Compound, Symmetry, Case, Method, Result
Pb2SnSe3, P-3m1, -, PBEsol, mean atomic volume 27.7 Å^3/atom
Mg4SSeTe2, P3m1, -, MACE-MPA-0 (machine-learned potential), mean atomic volume 29.7 Å^3/atom
PtPdGeSi, P4mm, -, PET-OMat-S (machine-learned potential), G_Hill 43.17 GPa; Young's modulus (Voigt–Reuss–Hill average) 117.8 GPa; second-order elastic constant C11 155.6 GPa; second-order elastic constant C12 133.2 GPa; second-order elastic constant C13 113.6 GPa; second-order elastic constant C33 313.1 GPa
trigonal ordered ZrSe0.5Te1.5, P-3m1, -, r²SCAN, electronic DOS in a window of about ±0.4 eV centered on the Fermi energy 0.291 states/eV per atom
tetragonal CuW, P4/mmm, -, PW91, mean atomic volume 14.1 Å^3/atom
trigonal Ni2O7Rb2Si2, P-31m, -, PBE+U, maximum site-projected spin moment 1.810 μ_B
LaYAl2O6, R32, "+2.4% biaxial strain in the (0001) plane, other dimensions held", r²SCAN, calculated E_g^dir 5.104 eV
orthorhombic Ba2O6SnTi, Amm2, "uniaxially strained by +1.5% along [001], zero transverse strain", PBEsol, mean nearest-neighbor separation 2.120 Å; shortest bond length from Sn to its first coordination sphere 2.054 Å; maximum distance from Sn to its first-shell neighbors 2.082 Å